When a (11-20)-oriented surface of In3Al2N4As [R3m] (3.5 Å slab) is calculated with r2SCAN meta-GGA, the computed band gap is 1.84 eV. We ran DFT (PBEsol) on a Hf-on-Ti substitution in ScTi2Al4 [I4/mmm] (1 out of 8) and found that its density of states within about 0.4 eV of the Fermi level is 0.888 states/eV per atom. We ran r2SCAN meta-GGA on Ti3SnO [Cmcm] and found that its computed band gap is 0.00 eV. We ran DFT-LDA on a S-on-O substitution in Ti3Cu3O [Fd-3m] (1 out of 4) (remark: doubtful: it includes the strain energy of another functional's geometry) and found that its substitution energy is 3.80 eV. We ran PET-MAD-S 1.6 (machine-learned potential) on a neutral Ti vacancy (15-fold site) in Ti5CuSb2 [C2/c] (32-atom cell, from the pure elements) and found that its formation energy is 1.98 eV. We ran DFT (PBEsol) on a (11-20)-oriented surface of Ru2CoAg [P3m1] (4.0 Å slab) and found that its surface energy is 2.59 J/m2. When neutral antisite Se on the Si sublattice in Ba2SiSe5 [Cm] (32-atom host supercell, chemical potentials taken from the elemental phases) is calculated with HSE06 hybrid DFT (remark: doubtful: it includes the strain energy of another functional's geometry), the formation energy is 3.06 eV. We ran r2SCAN+D3(BJ)-ATM on a 2D sheet of TiMoSe4 [Cm] (4L) and found that its work function is 5.84 eV. We ran BEEF-vdW on a Co-on-Mn substitution in MnFeRh4Al2 [P4/mmm] (1 out of 4) and found that its density of states within about 0.4 eV of the Fermi level is 0.523 states/eV per atom, its spin polarisation near the Fermi level is -39.46 %, its net spin moment of the cell is 33.98 μB and its largest spin moment on one atom is 3.676 μB. When a (100)-oriented surface of Ni2AuIn2 [P4/mbm] (10.3 Å slab) is calculated with vdW-DF3-opt2, the work function is 4.51 eV. When a (001) slab of CdHfF6 (~8 Å thick, outermost F replaced by Br) is calculated with HSE06 hybrid DFT, the ionization potential is 8.59 eV. We ran GAM on a (11-20)-oriented surface of Ti3AgTe6 [R-3] (9.8 Å slab) (remark: doubtful: it includes the strain energy of another functional's geometry) and found that its surface energy is 0.11 J/m2.